## porous organosilicate glass (SiCOH) with a CH3:Si ratio of 2:3 (Si27C18O45H54 model), reaction Si-CH3 + H2S → Si-SH + CH4 of one molecule with one Si-CH3 bond, reaction product from one 1.84 Å bond picked for low TS energy, with 3 O and 1 C on the attacked Si and 3 H and 1 Si on the leaving C, whose other bonds made 111°, 111° and 111° with the reacting bond
r²SCAN+rVV10 results
remark: the glass is a bond-switching model
partial charge of the attacked silicon from Bader analysis: 3.14 e
Bader charge of the sulfur from the molecule: -0.69 e

## CH3CH2I* → C2H5* + I* over Mo(110) carrying 1.1 PhMe/nm², 1.75 nm² of surface per periodic cell
harmonic transition-state theory on rev-vdW-DF2 results
remark: this method missed its lab check on clean surfaces' barriers; any barrier to entering the layer is left out; further bonds break past the saddle
log10 of the probability of reaction per impinging gas molecule at 300 °C, provided the layer does not block it: 0.0

## substitutional Ge on the W site in amorphous W2C, site-averaged
RPBE on r²SCAN geometries results
remark: not checked against measurements; a learned potential made the glass; only 2 sites gave a value; sites were chosen for an easy hop of the host's atom
hopping barrier to a neighbouring vacant W site: 0.52 eV

## HfF4(100), ligand transfer F* + SiI4 → I* + SiFI3, which hands I to a top Hf atom (originally bonded to 6 F), simulation cell with a 1.52 nm² cross-section parallel to the surface
r²SCAN+rVV10 results
remark: the product has a lower form
ZPE correction to the reaction energy (separated reactants → separated products): 0.01 eV

## amorphous InGaZnO4, O atom (bonded to 1 In, 1 Ga and 1 Zn; 3.70 Å from the defect) at interstitial H (charge +1; as a hydroxyl; nearest metals Zn at 2.6 Å, In at 2.6 Å, Ga at 2.6 Å, In at 2.7 Å and Zn at 2.8 Å)
r2SCAN results
remark: such values missed their lab check; a learned potential made the glass; includes a lasting rearrangement of the glass
¹⁷O quadrupole coupling constant (C_Q): 4.69 MHz
asymmetry parameter η of the electric field gradient tensor: 0.41

## GaN(0001) with H background coverage around the reaction site, reaction N2H4(g) + C2H5* → N2H3* + C2H6(g) (exchange with a surface group; the molecule's H atom bonds to the surface group's C atom, and the rest of the molecule stays on the surface) at a surface Ga atom, H adatoms at 0.75 per surface atom, one of them on an adjacent Ga, 1.05 nm² cell
RPBE//r²SCAN+rVV10 results
remark: not checked against measurements; the barrier may be largely the molecule's release from another site
energy barrier measured from the adsorbed state: 1.36 eV
apparent activation energy (TS relative to the separated reactants): 0.37 eV
activation energy of the reverse reaction starting from the adsorbed products: 0.54 eV

## amorphous ZrF4, reaction Zr(CO)* + CO(g) → Zr(CO)2* at a top Zr atom (originally bonded to 6 F), 1.39 nm² cell
HSE06-D3(BJ)//r²SCAN+rVV10 results
remark: not checked against measurements; one site of one small amorphous model
energy change on ligand uptake: -0.33 eV

## antipolar Pbca Hf0.5Zr0.5O2 (001) slab in vacuum (6 cation layers), 10.0 × 5.2 × 5.1 Å indexing cell, Hf,Zr alternating planes, bare, 2 La_Hf with 1 V_O per 53 Å² cell, dopants in the sub-surface cation layer
PBEsol on r²SCAN+rVV10 geometries results
remark: not checked against measurements
solution energy (hexagonal La2O3 consumed, monoclinic HfO2 formed): -0.380 eV per La
doping-induced change in the vacuum level difference (dopant-side surface minus opposite surface): 1.18 eV

## substrate-free Hf0.5Zr0.5O2 film 8 cation layers thick, cut parallel to the (110) plane of the monoclinic P21/c crystal, plane-by-plane Hf/Zr alternation, 1 × (3 O exchanged for 2 N) per surface, cell area 38 Å²
one-shot HSE06 on r²SCAN+rVV10 orbitals and geometries results
remark: not checked against measurements; the k-mesh can miss a band edge
ionization energy of the surface with the higher vacuum level: 5.68 eV
IP (surface with the lower vacuum level): 5.37 eV
depth of the conduction band minimum below the higher of the two surface vacuum levels: 1.72 eV
lower-vacuum-level-side electron affinity: 1.41 eV
theoretical energy band gap (counting any surface states): 3.96 eV

## Ce:HfO2 in the antipolar Pbca phase, 12.5 cation% Ce, polar-phase (111) in-plane lattice, ε_∥ = -2%, this phase in its lowest-energy epitaxial orientation, single quasirandom Hf28Ce4O64 supercell
HSE06 on r²SCAN+rVV10 geometries results
remark: not checked against measurements
energy difference from the polar Pca2_1 film, E − E_film(Pca2_1): -9.8 meV per formula unit

## near-interface oxygen vacancy in a-SiO2/a-InGaZnO4, structural model 2, 0.5 Å into the amorphous InGaZnO4 from interface 2, total charge 0, reaction: the O vacancy + H2 → 2 H on its cations
HISS + transition-state theory with a kT/h prefactor results
remark: one path at one site in one model; not checked against measurements
decadic logarithm of the forward rate constant in 1/s, corrected for zero-point energy, at 125 °C: -2.6
decadic logarithm of the forward rate constant in 1/s, corrected for zero-point energy, at 400 °C: 4.0
log10 of the backward rate constant in s⁻¹, including ZPE correction, at 125 °C: -14.6
log10 of the backward rate constant in s⁻¹, including ZPE correction, at 400 °C: -3.1

## corundum (aluminum oxide), substitutional Ca impurity at the Al site complexed with a substitutional Ga impurity at the Al site, charge 0, spin 1/2, about C1 symmetry, nucleus: Al with 6 O at 1.85 to 1.97 Å, 1.87 Å from the atom with the most spin
r²SCAN on HSE06 geometries results
remark: the isotropic part lacks core polarization
a_iso(²⁷Al): -13.4 MHz
b(²⁷Al) = (A_∥ − A_iso)/2: 0.67 MHz

## low quartz (silicon dioxide), substitutional N impurity at the O site complexed with F in an interstitial position, spin magnetic moments of 1 and 0 μB in charge states -1 and -2, respectively
r2SCAN results
remark: it has rearranged away from the named sites; the pair isn't bound at some charges; this method missed its lab check
trap level E_t − E_v (-1/-2): 3.94 eV
trap depth E_c − E_t (-1/-2): 2.67 eV

## amorphous oxide of Ga and Zn in the atomic ratio 1:2, O atom (bonded to 1 Ga and 2 Zn; 4.00 Å from the defect) at interstitial H (charge -1; as H on metal; nearest metals Zn at 1.6 Å, Zn at 1.7 Å, Zn at 2.0 Å, Zn at 2.7 Å and Zn at 3.4 Å)
r2SCAN results
remark: not checked against measurements; a learned potential made the glass; usually not the lowest form at this charge; without the cell's charged background, about 0.2 eV higher per unit of positive charge; with the core hole its sign may differ
O 1s binding energy shift without final-state effects, relative to the O average in the defect-free film: -0.62 eV
initial-state O 1s core-level binding energy shift relative to the same atom in the defect-free structure: -0.06 eV

## reaction of adsorbed AlCl2 with adsorbed CuI to form adsorbed AlCl2I and an adsorbed copper atom on Al/Cu-terminated η2-CuAl(001), with cell axes ordered b < c < a
rev-vdW-DF2 results
remark: this method puts whole depositions too far uphill
surface reaction energy ΔE, each adsorbate in its own cell: 0.30 eV

## an O vacancy near the interface of Al2SiO5 on GaN(0001), 3.0 Å into the amorphous Al2SiO5 from interface 1, the Ga face, (0001), of GaN against Al2SiO5, total charge 0, reaction: the O vacancy + H2 → 2 H on its cations
HISS results
remark: one path at one site in one model; may include a change elsewhere in the stack; not checked against measurements
ΔE‡ (forward): 0.82 eV
barrier height for the reverse reaction: 1.49 eV
reaction energy (negative = exothermic): -0.67 eV

## Al-terminated RuAl(100) surface with one Al atom at 2.8 Å depth replaced by Ir
rev-vdW-DF2 results
height of Ir relative to the top atomic plane of the clean surface: -2.82 angstrom
Ir displacement from the ideal lattice site: 0.00 angstrom
minimum Ir–Ru interatomic distance: 2.60 angstrom
minimum Ir–Al interatomic distance: 2.83 angstrom
partial charge on Ir from Bader analysis: -0.56 e
maximum host-atom displacement: 0.06 angstrom

## bare MgO(100) surface, ligand transfer O* + SOBr2 → O-SOBr* + Br*, which hands Br to a top Mg atom (originally bonded to 5 O), simulation cell with a 1.41 nm² cross-section parallel to the surface
ωB97M-V//r²SCAN+rVV10 results
remark: not checked against measurements
reactant adsorption energy before reaction (negative means binding): -1.79 eV

## amorphous oxide of Ga and Zn in the atomic ratio 1:1, Ga atom (bonded to 5 O; to 4 O without the defect; 3.71 Å from the defect) at interstitial H (charge -1; as a hydroxyl; nearest metals Zn at 2.4 Å, Ga at 2.5 Å, Ga at 2.6 Å, Zn at 2.7 Å and Ga at 3.0 Å)
r2SCAN results
remark: not checked against measurements; a learned potential made the glass; metals trap two of the electrons; includes a lasting rearrangement of the glass; without the cell's charged background, about 0.2 eV higher per unit of positive charge; with the core hole its sign may differ
Ga 1s binding energy shift without final-state effects, relative to the Ga average in the defect-free film: 0.19 eV
initial-state Ga 1s core-level binding energy shift relative to the same atom in the defect-free structure: 0.07 eV

## bond scission in SiBrN(CH3)2* yielding SiN(CH3)2* + Br* on Si-terminated HfSi(210) (axes chosen so that b < c < a)
optB88-vdW//rev-vdW-DF2 results
remark: the same calculation in rev-vdW-DF2 missed its lab check
energy barrier for the surface reaction from the adsorbed initial state: 0.01 eV

## amorphous In-Zn oxide (In:Zn = 1:1), O atom (bonded to 2 In and 2 Zn at 1.96 to 2.19 Å), defect-free, quenched sample 7
LAK on r²SCAN geometries results
remark: such values missed their lab check; a learned potential made the glass
¹⁷O quadrupole coupling constant (C_Q): -2.26 MHz

## titanium diboride (No. 191), Nb in an interstitial position
r2SCAN results
remark: not checked against measurements; may not be converged with the cell's size; it pushes an atom of Ti off its site
Nb defect formation energy (reference: elemental bulk Nb): 11.65 eV

## rutile titania (No. 136), substitutional Ga impurity at the Ti site complexed with a vacant O site, charge +1, atom: Ga with 5 O at 1.86 to 1.97 Å, part of the defect
HSE06 ΔSCF on r²SCAN geometries results
remark: such values missed their lab check, which had only other elements
Ga 2p core-level binding energy shift relative to substitutional Ga on the Ti site in charge state -1: 0.32 eV

## HfF4(-111), reaction Hf* + 4 F* + 4 CH3OH(g) → Hf vacancy + Hf(OCH3)4(g) + 4 HF(g) at a top Hf atom (originally bonded to 6 F), simulation cell with a 1.78 nm² cross-section parallel to the surface
r²SCAN+rVV10 results
remark: this method missed its lab check on which materials etch
overall energy of reaction per atom etched: 4.84 eV

## cubic Y2O3 (Ia-3), Hf on Y's site next to interstitial O, charge 0, spin 1/2, on the Y site with 6 O at a mean 2.28 Å, about C1 symmetry, nucleus: Y with 7 O at 2.23 to 2.52 Å, 2.52 Å from the atom with the most spin
r²SCAN on HSE06 geometries results
remark: this charge is never the stable one; the isotropic part lacks core polarization
⁸⁹Y isotropic hyperfine coupling constant: 0.32 MHz
anisotropic ⁸⁹Y hyperfine parameter b (A∥ = a + 2b): -1.42 MHz

## ZrSiO4 (I41/amd), vacancy of Zr next to interstitial H, charge -3, atom: Zr with 8 O at 1.98 to 2.44 Å, 3.5 Å from the defect
PBEsol ΔSCF on r²SCAN geometries results
remark: such values missed their lab check, which had only other elements
ΔE_B(Zr 3d) relative to the perfect crystal: -1.14 eV

## OsAl (No. 221), freestanding 0.96-nm-diameter nanowire oriented along the [111] direction, 28 atoms per unit cell, composition Al14Os14
PBEsol on rescaled r²SCAN geometries results
remark: this method missed its lab check on elements' work functions
work function: 4.93 eV

## complex of added chlorine and a trivalent silicon center (back-bonded to three C) near the interface in structural model 3 of SiO2-covered polar-face 4H-SiC, 0.7 Å deep in 4H-SiC, interface 1, Si-face (0001) 4H-SiC/SiO2
r2SCAN results
remark: one site in one model; the site was built around H, so may be tight; a lower structure may be missing; its depth differs with its charge; not checked against measurements
ΔE_rxn of passivation by atom exchange with molecular Cl2 (< 0 if exothermic, mid-gap Fermi level in 4H-SiC): -3.26 eV
passivation energy E_pass (HCl in, 1/2 H2 out, negative = exothermic) at midgap Fermi level of 4H-SiC: -2.29 eV

## HCOOH* → CHOH* + O* on Ru(10-15) with 1.2 chd per nm², 1.69 nm² cell, chd: 1,3-cyclohexadiene
harmonic transition-state theory on RPBE//rev-vdW-DF2 results
base-10 logarithm of the forward reaction rate constant in s⁻¹ at 200 °C: 5.5
base-10 logarithm of the forward reaction rate constant in s⁻¹ at 300 °C: 6.8
base-10 logarithm of the forward reaction rate constant in s⁻¹ at 400 °C: 7.7
log10 of the reverse rate constant in s⁻¹ at 300 °C, per site at unit coverages: -0.7

## Si3Ge (P-4m2) with C on 1.56% of the Ge sites (1.9×10²⁰ cm⁻³), ordered alloy, periodic array of neutral dopants, at the undoped r2SCAN lattice, no spin-orbit coupling
r2SCAN results
remark: not checked against measurements
electron–dopant scattering potential (rms matrix element × cell volume) for states 0.40 Å⁻¹ apart and 0.20 eV from the band edge: 14 eV Å³

## silyl-transfer reaction HfI4 + SiH2Cl2 → Hf(SiHCl2)I3 + HI in the gas phase
ωB97M-V//ωB97X-D3(BJ) results
remark: not checked against measurements; an atom bridges the metal and another atom in the product
298 K reaction enthalpy: 174.0 kJ/mol
ΔG_rxn (100 °C, 1 bar): 171.8 kJ/mol
ΔG_rxn (200 °C, 1 bar): 171.5 kJ/mol
ΔG_rxn (300 °C, 1 bar): 171.1 kJ/mol
ΔG_rxn (400 °C, 1 bar): 170.6 kJ/mol

## O vacancy near the amorphous SiO2/β-Ga2O3(010) interface, 1.5 Å from interface 1 in a-SiO2, coordinated by 2 Si
TASK results
remark: one site in one model; includes a wider rearrangement of the stack; the same calculation in HSE06 missed its lab check
ε(+2/0) above the β-Ga2O3 valence band maximum: 1.12 eV